[rev-vdW-DF2] AuGa3As2Se2 [P-4m2] (remark: without LO-TO splitting): highest phonon wavenumber at q = 0 (without LO–TO splitting) = 275 cm-1
[r²SCAN] Ta-Ga compound Ta5Ga6 [#65], under 20 GPa pressure: d_max from Ga to its first coordination shell = 2.828 angstrom, ΔV/V = -9.202 %
[GGA-PBEsol] Sc6Ga2N (scandium gallium nitride) [#225]: bulk modulus B0 = 86 GPa
[r²SCAN] BeCdSnO4 [P-421m]: effective mass of electrons = 0.19 m_0